DFT results

When YAg6F12 (R-3, No. 148) is calculated with r2SCAN, the silver 4d occupation number per atom is 9.6, the Ag 4d-band center vs. E_F (occupied states) is -2.01 eV, the yttrium 4d occupation number per atom is 1.0, the Y 4d-band center vs. E_F (occupied states) is -4.56 eV, the fluorine 2p occupation number per atom is 5.6 and the F 2p-band center vs. E_F (occupied states) is -4.05 eV.
When C18H14AuCl2PS (P-1, No. 2) is calculated with r²SCAN+rVV10, the sulfur 3p occupation number per atom is 4.4, the DOS-weighted average of E − E_VBM over occupied S 3p states is -2.18 eV, the chlorine 3p occupation number per atom is 5.5 and the DOS-weighted average of E − E_VBM over occupied Cl 3p states is -1.23 eV.
We ran r2SCAN on Sc4Co2Rh (R-3m) and found that its scandium 3d occupation number per atom is 1.9, its Sc 3d-band center vs. E_F (occupied states) is -1.60 eV, its cobalt 3d occupation number per atom is 8.0, its Co 3d-band center vs. E_F (occupied states) is -1.44 eV, its rhodium 4d occupation number per atom is 8.4 and its Rh 4d-band center vs. E_F (occupied states) is -2.74 eV.
When KCrTeO6 (P312, No. 149) is calculated with r2SCAN, the tellurium 5p occupation number per atom is 1.2, the DOS-weighted average of E − E_VBM over occupied Te 5p states is -5.65 eV, the oxygen 2p occupation number per atom is 4.9 and the DOS-weighted average of E − E_VBM over occupied O 2p states is -2.84 eV.
We ran r2SCAN on La2CoNi2 (Immm, No. 71) and found that its nickel 3d occupation number per atom is 8.8 and its Ni 3d-band center vs. E_F (occupied states) is -2.07 eV.
When ScNbSi (I4/mmm, No. 139) is calculated with r2SCAN, the scandium 3d occupation number per atom is 1.8, the Sc 3d-band center vs. E_F (occupied states) is -1.58 eV, the niobium 4d occupation number per atom is 4.3, the Nb 4d-band center vs. E_F (occupied states) is -2.12 eV, the silicon 3p occupation number per atom is 3.2 and the Si 3p-band center vs. E_F (occupied states) is -2.65 eV.
We ran r2SCAN on K3InO3 (P-1) and found that its potassium 3p occupation number per atom is 6.0, its DOS-weighted average of E − E_VBM over occupied K 3p states is -12.34 eV, its indium 5s occupation number per atom is 0.7, its DOS-weighted average of E − E_VBM over occupied In 5s states is -4.08 eV, its indium 5p occupation number per atom is 0.8 and its DOS-weighted average of E − E_VBM over occupied In 5p states is -1.65 eV.
When Ba3BiIr2O9 (C2/c) is calculated with r2SCAN, the barium 5p occupation number per atom is 5.9, the DOS-weighted average of E − E_VBM over occupied Ba 5p states is -12.10 eV, the bismuth 6s occupation number per atom is 1.7, the DOS-weighted average of E − E_VBM over occupied Bi 6s states is -8.48 eV, the bismuth 6p occupation number per atom is 1.2 and the DOS-weighted average of E − E_VBM over occupied Bi 6p states is -5.32 eV.
When Mn2AlO4 (Pnma, No. 62) is calculated with r²SCAN+U, the manganese 3d occupation number per atom is 5.0, the DOS-weighted average of E − E_VBM over occupied Mn 3d states is -3.30 eV, the aluminum 3p occupation number per atom is 0.7, the DOS-weighted average of E − E_VBM over occupied Al 3p states is -5.11 eV, the oxygen 2p occupation number per atom is 5.2 and the DOS-weighted average of E − E_VBM over occupied O 2p states is -4.11 eV.
When C2H8N10 (P2_1/c, No. 14) is calculated with r²SCAN+rVV10, the carbon 2p occupation number per atom is 1.9, the DOS-weighted average of E − E_VBM over occupied C 2p states is -6.41 eV, the hydrogen 1s occupation number per atom is 0.5, the DOS-weighted average of E − E_VBM over occupied H 1s states is -7.51 eV, the nitrogen 2p occupation number per atom is 3.7 and the DOS-weighted average of E − E_VBM over occupied N 2p states is -4.56 eV.
We ran r2SCAN on Ba8CuAu2 (C2/m, No. 12) and found that its barium 5p occupation number per atom is 6.0, its Ba 5p-band center vs. E_F (occupied states) is -14.72 eV, its copper 3d occupation number per atom is 9.9, its Cu 3d-band center vs. E_F (occupied states) is -3.00 eV, its gold 5d occupation number per atom is 9.8 and its Au 5d-band center vs. E_F (occupied states) is -4.95 eV.
We ran r2SCAN on CaZn3Al4 (P4/mmm, No. 123) and found that its zinc 3d occupation number per atom is 9.9, its Zn 3d-band center vs. E_F (occupied states) is -7.86 eV, its aluminum 3p occupation number per atom is 2.6 and its Al 3p-band center vs. E_F (occupied states) is -3.44 eV.
We ran r2SCAN on Ba2InZrO6 (P4/mmm) and found that its zirconium 4d occupation number per atom is 1.9, its Zr 4d-band center vs. E_F (occupied states) is -2.63 eV, its oxygen 2p occupation number per atom is 5.0 and its O 2p-band center vs. E_F (occupied states) is -1.51 eV.
When HgCdTeS (R3m) is calculated with r²SCAN+rVV10, the tellurium 5p occupation number per atom is 4.9, the Te 5p-band center vs. E_F (occupied states) is -2.49 eV, the sulfur 3p occupation number per atom is 5.1 and the S 3p-band center vs. E_F (occupied states) is -3.28 eV.
We ran r2SCAN on Dy5Ge3B (P6_3/mcm, No. 193) and found that its dysprosium 5d occupation number per atom is 2.0, its Dy 5d-band center vs. E_F (occupied states) is -2.09 eV, its germanium 4s occupation number per atom is 1.4, its Ge 4s-band center vs. E_F (occupied states) is -8.15 eV, its germanium 4p occupation number per atom is 3.1 and its Ge 4p-band center vs. E_F (occupied states) is -1.92 eV.
We ran r²SCAN+rVV10 on Cs2ZrI4Cl2 (C2/m) and found that its cesium 5p occupation number per atom is 6.0, its DOS-weighted average of E − E_VBM over occupied Cs 5p states is -7.22 eV, its zirconium 4d occupation number per atom is 2.5, its iodine 5p occupation number per atom is 5.4, its DOS-weighted average of E − E_VBM over occupied I 5p states is -1.19 eV and its chlorine 3p occupation number per atom is 5.5.
When MnCu2Al3 (P4/mmm) is calculated with r2SCAN, the manganese 3d occupation number per atom is 5.9, the Mn 3d-band center vs. E_F (occupied states) is -2.51 eV, the copper 3d occupation number per atom is 9.7, the Cu 3d-band center vs. E_F (occupied states) is -4.40 eV, the aluminum 3p occupation number per atom is 2.5 and the Al 3p-band center vs. E_F (occupied states) is -4.47 eV.
When CoPdTeO6 (P-31c) is calculated with r²SCAN+U, the tellurium 5p occupation number per atom is 1.2, the DOS-weighted average of E − E_VBM over occupied Te 5p states is -6.00 eV, the oxygen 2p occupation number per atom is 5.0 and the DOS-weighted average of E − E_VBM over occupied O 2p states is -3.30 eV.
We ran r2SCAN on Pt2Cu3Au3 (Immm) and found that its platinum 5d occupation number per atom is 9.1, its Pt 5d-band center vs. E_F (occupied states) is -2.89 eV, its copper 3d occupation number per atom is 9.8, its Cu 3d-band center vs. E_F (occupied states) is -2.38 eV, its gold 5d occupation number per atom is 9.7 and its Au 5d-band center vs. E_F (occupied states) is -4.67 eV.
When Sc9In2Ga (P4/mmm, No. 123) is calculated with r2SCAN, the scandium 3d occupation number per atom is 1.8, the Sc 3d-band center vs. E_F (occupied states) is -1.08 eV, the indium 5s occupation number per atom is 1.2, the In 5s-band center vs. E_F (occupied states) is -5.91 eV, the indium 5p occupation number per atom is 2.9 and the In 5p-band center vs. E_F (occupied states) is -1.93 eV.
We ran r2SCAN on ordered IrIn0.5Ga0.5 (P4/mmm, No. 123) and found that its gallium 4s occupation number per atom is 1.0, its Ga 4s-band center vs. E_F (occupied states) is -8.15 eV, its gallium 4p occupation number per atom is 2.2 and its Ga 4p-band center vs. E_F (occupied states) is -4.92 eV.
When Ba4Hf3TiO12 (Amm2) is calculated with r2SCAN, the barium 5p occupation number per atom is 5.9, the DOS-weighted average of E − E_VBM over occupied Ba 5p states is -10.48 eV, the hafnium 5d occupation number per atom is 1.8, the DOS-weighted average of E − E_VBM over occupied Hf 5d states is -2.80 eV, the titanium 3d occupation number per atom is 2.0 and the DOS-weighted average of E − E_VBM over occupied Ti 3d states is -2.68 eV.
When LaOsSi (P4/nmm) is calculated with r2SCAN, the silicon 3p occupation number per atom is 2.8 and the Si 3p-band center vs. E_F (occupied states) is -3.38 eV.
We ran r2SCAN on ordered Zr2In0.5Al0.5 (C2/m, No. 12) and found that its zirconium 4d occupation number per atom is 3.1, its Zr 4d-band center vs. E_F (occupied states) is -1.31 eV, its indium 5s occupation number per atom is 1.1, its In 5s-band center vs. E_F (occupied states) is -6.07 eV, its indium 5p occupation number per atom is 2.3 and its In 5p-band center vs. E_F (occupied states) is -2.34 eV.